Crystal & Symmetry & Method & Result \\
\hline
C10H10N4O3 & C2, no. 5 & r2SCAN+rVV10 & energy above hull 257 meV/atom; cohesive energy 4.96 eV/atom; density 1.61 g/cm³ \\
AgCu2IrCl8 & P-1 & r2SCAN+U & states at Fermi level with spin-orbit coupling 0.47 per eV per atom \\
AgMgNiF6 & C2/c, no. 15 & r2SCAN+U shifted to the HSE06 gap & theoretical onset above band gap 0.08 eV; onset of direct absorption at 10 per μm 2.27 eV; direct absorption at 589 nm 0.60 per μm; efficiency of an ideal solar cell 0.5 μm thick by direct absorption 19.3 % \\
Ca2YCu4Ge4 & Immm, no. 71 & r2SCAN & states at the Fermi level 0.40 per eV per atom \\
Ba2Ni4Ga3Si & P-4m2, no. 115 & r2SCAN & states at the Fermi level per eV per atom of its element (Ba 5d) 0.41; states at the Fermi level per eV per atom of its element (Ni 3d) 0.69; states at the Fermi level per eV per atom of its element (Ga 4s) 0.060; states at the Fermi level per eV per atom of its element (Ga 4p) 0.47; states at the Fermi level per eV per atom of its element (Si 3p) 0.50 \\
K2Ti(IO3)6 & R-3, no. 148 & r2SCAN & elastic constant (C15) 7.3 GPa \\
CoNb2O6 & Pbcn, no. 60 & r2SCAN+U & gap slope with pressure -27.7 meV/GPa; theoretical gap slope with log volume 4.46 eV; theoretical least direct gap slope with log volume 4.27 eV; log moment slope with log volume -0.02; hydrostatic bulk modulus 161 GPa \\
CrRh3Ir2 & P21/m & r2SCAN & resistivity times mean free path along worst axis 10.5 ×10⁻¹⁶ Ω m²; spin polarisation of current 38 % \\
La4As2Cl3 & P-3m1, no. 164 & r2SCAN+rVV10 & energy of formation -2.2 eV per atom \\
Ba2BiPaS6 & C2/m & r2SCAN+rVV10 & field gradient Vzz (Ba) -6.44 ×10²¹ V/m²; field gradient's asymmetry (Ba) 0.62; quadrupole coupling size (Ba) 36.8 MHz; highest NQR line (Ba) 19.5 MHz; field gradient Vzz (Bi) -2.09 ×10²¹ V/m²; field gradient's asymmetry (Bi) 0.45 \\
Pr5Co2B6 & R-3m, no. 166 & r2SCAN & mean interband ε2 from 800 to 2500 nm 23 \\
CuCrHfS4 & Cm, no. 8 & r2SCAN & mean electron mass 0.68 electron masses \\
Ba8Sb3AsI4 & R-3m, no. 166 & r2SCAN+rVV10 & volume 44 Å³ per atom \\
Y6Mg23Sn & Fm-3m, no. 225 & r2SCAN & nearest neighbours (Mg–Mg) 2.93 Å; nearest neighbours (Y–Sn) 3.03 Å \\
Y2CrVO8 & F222, no. 22 & r2SCAN+U & mean electron mass 2.80 electron masses \\
C11H10N2O2 & P21 & r2SCAN+rVV10 & distance to the next valence band 0.00 eV \\
Mn3W(PO4)6 & R3 & r2SCAN+U & Curie temperature 28 K; mean field temperature 43 K; Curie Weiss temperature 7.2 K; magnon bandwidth 14 meV; spin wave stiffness 75 meV Å²; exchange stiffness 0.22 pJ/m \\
CaPdGa2Al4 & P4/mmm, no. 123 & r2SCAN & states at the Fermi level 0.28 per eV per atom \\
Sr2YGaTe5 & Cmc2_1, no. 36 & r2SCAN+rVV10 & theoretical least direct gap 0.86 eV; theoretical band gap with spin-orbit coupling 0.62 eV \\
Y2ScAuC & P4/mmm & r2SCAN & absorption of a small sphere in water (400 to 700 nm) 19 μm²/μm³; absorption of a small sphere in water (700 to 1350 nm) 7.7 μm²/μm³ \\
CoFe2F8 & I-42m, no. 121 & r2SCAN+U & mean Bader charge (Co) 1.61 e; mean Bader charge (Fe) 2.16 e; mean Bader charge (F) -0.74 e \\
Rb3PmTb2Se6 & C2/m, no. 12 & r2SCAN+rVV10 shifted to the HSE06 gap & refractive index at long wavelengths 2.27; electronic permittivity 5.17; refractive index at 589 nm 2.42; birefringence at long wavelengths 0.114; birefringence at 589 nm 0.159; Abbe number 11 \\
AgH4F5 & I41/a & r2SCAN shifted to the HSE06 gap & refractive index at long wavelengths 1.39; electronic permittivity 1.93; refractive index at 589 nm 1.39; birefringence at long wavelengths 0.005; birefringence at 589 nm 0.005; Abbe number 93 \\
CoFeAlO4 & P41 & r2SCAN+U & bulk over shear modulus 2.41; longitudinal sound speed 8.09 km/s; transverse sound speed 4.19 km/s; mean sound speed 4.69 km/s; Debye temperature 648 K; minimum lattice thermal conductivity 2.0 W/(m K) \\
Cu2Zn4Al & Cmmm, no. 65 & r2SCAN & mean Bader charge (Cu) -0.49 e; mean Bader charge (Zn) 0.01 e; mean Bader charge (Al) 0.95 e \\
Rb2AgEuF6 & P-1, no. 2 & r2SCAN & net moment 0.6 μB per atom \\
Cu2CrO4 & I4_1/amd, no. 141 & r2SCAN+U & quadrupole coupling size (Cr) 4.94 MHz; highest NQR line (Cr) 2.47 MHz; field gradient Vzz (O) 5.79 ×10²¹ V/m²; field gradient's asymmetry (O) 0.89; quadrupole coupling size (O) 3.58 MHz; highest NQR line (O) 0.964 MHz \\
RbMgUTe3 & P2_1/m, no. 11 & r2SCAN+rVV10 shifted to the HSE06 gap & refractive index at long wavelengths 2.54; electronic permittivity 6.47; refractive index at 589 nm 2.22; birefringence at long wavelengths 0.463; birefringence at 589 nm 0.271; onset of direct absorption at 1 per μm 0.92 eV \\
MnCoGa2 & I4/mmm, no. 139 & r2SCAN + spin-orbit coupling & orbital moments (spins along c, Mn) 0.013 μB; orbital moments (spins along c, Co) 0.050 μB; orbital moments (spins along a, Mn) 0.011 μB; orbital moments (spins along a, Co) 0.063 μB \\
La5Fe2 & C2/c & r2SCAN & largest spin moment within a sphere 2.13 μB; best other order less best altermagnet -28 meV per magnetic atom \\
YbAu2 & I4/mmm & r2SCAN & interband ε2 (0.5 eV) 48; interband ε2 (0.75 eV) 21; interband ε2 (1 eV) 18; interband ε2 (1.25 eV) 17; interband ε2 (1.5 eV) 21; interband ε2 (2 eV) 15 \\
Mg2Ag3Al & Cmmm, no. 65 & r2SCAN & field gradient Vzz (Al) -0.16 ×10²¹ V/m²; field gradient's asymmetry (Al) 0.62; quadrupole coupling size (Al) 0.583 MHz; highest NQR line (Al) 0.164 MHz \\